Calculated properties

According to MS2, ordered CsYHgSe2.5S0.5 (No. 38) (remark: doubtful: it includes the strain energy of another functional's geometry) has a mixing enthalpy with respect to Cmcm CsYHgSe3 and Cmcm CsYHgS3 of 0.134 meV atom⁻¹.